{"compound": "Ti₂MoAl intermetallic", "space_group": "Fm3̄m", "system": "(110) surface, d_slab = 4.4 Å", "method": "GGA-PBE", "remark": "doubtful: it includes the strain energy of another functional's geometry", "specific surface energy [J/m²]": 2.1}
{"compound": "CuGaSSe", "space_group": "Cc", "system": "(010) surface, d_slab = 3.8 Å", "method": "GGA-PBE", "remark": "doubtful: it includes the strain energy of another functional's geometry", "specific surface energy [J/m²]": 0.3}
{"compound": "Si₂CGe", "space_group": "R3m", "system": "(112̄0) surface, d_slab = 10.0 Å", "method": "GGA-PBEsol", "specific surface energy [J/m²]": 0.6}
{"compound": "CoCuAl₂ intermetallic", "space_group": "P4/mmm", "system": "(110) surface, d_slab = 4.0 Å", "method": "MACE-MPA-0 (machine-learned potential)", "specific surface energy [J/m²]": 1.6}
{"compound": "palladium fluoride (PdF₄)", "space_group": "I4₁md", "system": "(100) surface, d_slab = 13.2 Å", "method": "GGA-PBE", "remark": "doubtful: it includes the strain energy of another functional's geometry", "specific surface energy [J/m²]": 0.6}
{"compound": "CuAu-type NaBi", "system": "(110) surface, d_slab = 4.8 Å", "method": "r2SCAN+D4", "remark": "doubtful: it includes the strain energy of another functional's geometry", "specific surface energy [J/m²]": 0.3}
{"compound": "Ti₄CN", "space_group": "C2/m", "system": "(100) surface, d_slab = 4.5 Å", "method": "DFT-LDA", "remark": "doubtful: it includes the strain energy of another functional's geometry", "specific surface energy [J/m²]": 2.3}
{"compound": "yttrium scandium indium nitride (YScInN₃)", "space_group": "I4mm", "system": "(110) surface, d_slab = 9.5 Å", "method": "GGA-PBE", "specific surface energy [J/m²]": 0.8}